Calculated properties

1. PtNbSe4 in P2/m: r2SCAN+D3(BJ) D_calc 7.436 g/cm³, average nearest-neighbour interatomic distance 2.545 Å, unit-cell edge length a 5.909 Å, lattice constant b 3.641 Å, cell length c 6.267 Å, conventional-cell β 90.54 degrees
2. BSe in R-3m, pressure: 1.5 GPa: r2SCAN+D3(BJ) (remark: without LO-TO splitting) maximum zone-center phonon frequency (no LO-TO splitting) 1053 1/cm
3. In3Ga3P5Bi in Cm: PBEsol Debye characteristic temperature from elastic data 289.3 K
4. Cd3ZnTe3S in Pmm2, under uniaxial strain of +2% in the [001] direction, other dimensions fixed: mBJ calculated direct gap E_g,dir 1.509 eV
5. HfNb3C2N2 in P3m1: r2SCAN D_calc 9.037 g/cm³, average nearest-neighbour interatomic distance 2.263 Å, unit-cell edge length a 3.100 Å, cell length c 11.24 Å, average Nb-site bond length (6 nearest neighbors) 2.275 Å
6. TiSeTe in P3m1: LDA D(E) averaged from about 0.2 eV below to about 0.2 eV above E_F 0.417 states/eV per atom, average v_F 3.108 10⁵ m/s
7. YTl2BiSe2S2 in P2/m: LAK V/N 30.1 A^3/atom
8. Mg6CdO7 in R-3m: r2SCAN (remark: doubtful: two programs disagree under PBEsol) orientationally averaged effective hole mass (harmonic average) 1.181 m_e
9. La2AuGe in Fm-3m, constrained to the La2ZnGe lattice: r2SCAN average nearest-neighbour interatomic distance 3.243 Å, average Au-site bond length (8 nearest neighbors) 3.243 Å
10. RbTlIn2Cl4 in P2/m, +1.2% (010) biaxial strain: LDA V/N 30.8 A^3/atom
11. ordered Cd0.5Hg0.5S in P3m1: PBEsol formation energy -0.39 eV/atom
12. LaBiAl2O6 in R3: HSE06 formation energy -2.76 eV/atom
13. Rb2CdF2Cl2 in I4/mmm: HSE06 formation energy -2.21 eV/atom
14. Sr5Mg in P-62m, constrained to the Ca5Mg lattice: PBEsol (remark: doubtful) phonon-limited basal-plane resistivity at 300 K 70.41 micro-ohm cm, phonon-limited electrical resistivity ρ_c at 300 K 173.6 micro-ohm cm, EPC constant λ 0.285, conduction-electron mean free path at 300 K 9.347 nm
15. CuGa3P2Te2 in P-4m2: AM05 formation energy -0.29 eV/atom
16. PbGeSiN4 in Imma: PBEsol formation energy 0.21 eV/atom
17. Rh2PdZn3 in P4/mmm: vdW-DF2 calculated band gap E_g 0.00 eV
18. Ba2HfMnO6 in Fm-3m: HSE06 (remark: not the ground state) V/N 13.0 A^3/atom
19. Al2SeSBr2 in P-1: r2SCAN+D3(BJ)-ATM (remark: doubtful) electron band mass 0.48 m_e
20. Ba4SbTe2I in I4/mmm: PBEsol V/N 42.3 A^3/atom
21. BaAl2Si2 in P-3m1: PBEsol single-crystal elastic constant C33 112.7 GPa, single-crystal elastic constant C44 27.94 GPa, orientationally averaged unscreened plasma frequency 2.070 eV, in-plane Drude plasma frequency 2.334 eV, Drude plasma energy ħω_p along the c axis 1.400 eV, bulk resistivity × MFP, directional mean 57.51 10⁻¹⁶ Ω m²
22. Cs3CuF6 in P-1, at 6 GPa: PBEsol lowest zone-center optical phonon frequency (negative if imaginary) 56.53 1/cm
23. Ag4Sn2S2Te3Se in P1: r2SCAN formation energy -0.22 eV/atom
24. Ag4CuAl5 in P-6m2: MS-PBEl V/N 15.9 A^3/atom
25. Sr2Fe2OS2Cl2 in I4/mmm: PBEsol lowest zone-center optical phonon frequency (negative if imaginary) -49.99 1/cm
26. CdZn3S2Te2 in R3m: PET-OMat-S (machine-learned potential) (remark: without LO-TO splitting) maximum zone-center phonon frequency (no LO-TO splitting) 306 1/cm
27. SrLi2O2 in I4_1/amd: r2SCAN (remark: doubtful) orientationally averaged effective hole mass (harmonic average) 1.728 m_e
28. SrAu2CuSn in I-4m2: PET-MAD-S 1.6 (machine-learned potential) (remark: without LO-TO splitting) maximum zone-center phonon frequency (no LO-TO splitting) 147 1/cm
29. LaZr3 in Pmm2: PBEsol Voigt-Reuss-Hill Poisson ratio ν_VRH 0.328, longitudinal sound velocity v_l (polycrystalline) 3.672 km s⁻¹, transverse acoustic velocity v_T in polycrystalline form 1.859 km s⁻¹, Debye characteristic temperature from elastic data 213.4 K
30. Ti4AgInN2 in P-6m2: optB88-vdW V/N 14.1 A^3/atom
31. In3P2As in Pmn2_1: LDA lowest zone-center optical phonon frequency (negative if imaginary) 44.20 1/cm
32. CaRuNiGa2 in I-4m2: SevenNet-l3i5 (machine-learned potential) formation energy -0.36 eV/atom